Simulation summary

DFT-LDA gives Hg3Pb2Se5 (R3m) (remark: doubtful: it includes the strain energy of another functional's geometry) a formation enthalpy of -0.18 eV/atom.

DFT-LDA gives CaTlInBr2Cl2 (Cm) (remark: doubtful: it includes the strain energy of another functional's geometry) a formation enthalpy of -1.55 eV/atom.

MACE-MPA-0 (machine-learned potential) predicts that Li2H4O2BrI (Pmm2) has a formation enthalpy of -1.34 eV/atom.

r2SCAN+rVV10 predicts that YMoSi (P4/nmm) has a formation enthalpy of -0.59 eV/atom.

DFT-LDA gives RbHgInF₆ (P312) (remark: doubtful: it includes the strain energy of another functional's geometry) a formation enthalpy of -2.36 eV/atom.

MS0 gives barium bismuthate (BaBiO₃) (R3) a formation enthalpy of -1.88 eV/atom.

r2SCAN+rVV10 predicts that AgInSTe (Cc) (remark: doubtful: it includes the strain energy of another functional's geometry) has a formation enthalpy of -0.44 eV/atom.

DFT-LDA gives CdHg₂ZnTe₂S₂ (Amm2) a formation enthalpy of -0.35 eV/atom.

r²SCAN gives ZnCd₃SeTe₃ (R3m) a formation enthalpy of -0.56 eV/atom.

rVV10 predicts that TiZrSnS₆ (Cm) has a formation enthalpy of -1.17 eV/atom.

r²SCAN gives LaYCdZn (P4mm) a formation enthalpy of -0.37 eV/atom.

HSE predicts that WRu2Ga (Fm-3m) (remark: doubtful: it includes the strain energy of another functional's geometry) has a formation enthalpy of -0.23 eV/atom.

GGA-PBEsol predicts that Mg2CdPd3Zn2 (Immm) has a formation enthalpy of -0.51 eV/atom.

AM05 predicts that PdPtIn₂ (Fm-3m) (remark: doubtful: it includes the strain energy of another functional's geometry) has a formation enthalpy of -0.44 eV/atom.

GGA-PBEsol predicts that ZrTi₂CuIn₂ (I4/mmm) has a formation enthalpy of -0.20 eV/atom.

r2SCAN+D4 predicts that K₅H₄Cl (Immm) (remark: doubtful: it includes the strain energy of another functional's geometry) has a formation enthalpy of -0.69 eV/atom.

DFT-LDA gives BaPd₂Al₃ (P6/mmm) a formation enthalpy of -0.66 eV/atom.

r2SCAN+D4 gives Cd₂HgZnSe₄ (Cm) (remark: doubtful: it includes the strain energy of another functional's geometry) a formation enthalpy of -0.62 eV/atom.

HSE predicts that Mo₂TaVC₄ (R-3m) has a formation enthalpy of -0.22 eV/atom.

GGA-PBEsol gives MgAgZn (I4mm) a formation enthalpy of -0.15 eV/atom.

LAK predicts that Pb₄HgS₃Se₂ (R3m) (remark: doubtful: it includes the strain energy of another functional's geometry) has a formation enthalpy of -0.55 eV/atom.

HSE predicts that Ba₂Ni₃S₅ (Cmmm) has a formation enthalpy of -1.11 eV/atom.

optB86b-vdW gives Al₅NAs₄ (Imm2) (remark: doubtful: it includes the strain energy of another functional's geometry) a formation enthalpy of -0.54 eV/atom.

r²SCAN gives CdEr₃N (Pm-3m) a formation enthalpy of -1.02 eV/atom.

r²SCAN predicts that NbNS (Immm) has a formation enthalpy of -0.81 eV/atom.

r²SCAN gives Pd₄SiGe (Imma) a formation enthalpy of -0.55 eV/atom.

HSE predicts that Cu₂As (Immm) (remark: doubtful: it includes the strain energy of another functional's geometry) has a formation enthalpy of -0.02 eV/atom.

PET-MAD-S 1.6 (machine-learned potential) gives Cu₂HgGeTe₂SSe (Cm) a formation enthalpy of -0.22 eV/atom.

r²SCAN gives Sc₂HfIn₃ (P4/mmm) a formation enthalpy of -0.44 eV/atom.

r²SCAN gives MgHg₄Se₂Te₃ (I-4m2) a formation enthalpy of -0.37 eV/atom.

optB88-vdW predicts that HfS2 (Pbca) (remark: doubtful: it includes the strain energy of another functional's geometry) has a formation enthalpy of -1.70 eV/atom.

PET-MAD-S 1.6 (machine-learned potential) predicts that Cs2K2Cd4AsP3 (Cm) has a formation enthalpy of -0.50 eV/atom.